Calculated properties

Crystal, System, Method, Remark, Surface excess stress parallel to the cell edge of length 5.06 Å (positive values indicate tension) [N/m], Diagonal component of the surface stress tensor perpendicular to the 5.06 Å lattice vector (tension taken as positive) [N/m], Magnitude of the surface stress f_xy (x along the 5.06 Å cell edge) [N/m]
a free-standing (010) film of 6 cation layers cut from polar orthorhombic (Pca21) Hf0.5Zr0.5O2, "polar axis c, Hf and Zr in alternate planes, with 2 H2O taken up on each face per 27 Å² cell", r2SCAN+rVV10, not checked against measurements, -1.16, -1.62, 0.13